Computed values

| formula | case | method | remark | F 1s binding energy plus the adsorbate-free surface's work function minus the 1s binding energy of F bonded to B in gaseous BF3 [eV] | initial-state part of BE(F 1s) + Φ(adsorbate-free surface) − BE(1s of B-bonded F in BF3 gas) [eV] | final-state effect on the F 1s core-electron binding energy shift from F bonded to B in gaseous BF3, with energy scales aligned by adding the adsorbate-free surface's work function [eV] |
|---|---|---|---|---|---|---|
| Mo(110), with half a layer of O in threefold hollows (2×1) | F atom (bonded to B; one of 2 alike) of intact adsorbed BF3, coverage 0.89 per nm² | r2SCAN ΔSCF on r2SCAN+rVV10 geometries | not checked against measurements | -3.97 | -1.70 | -2.27 |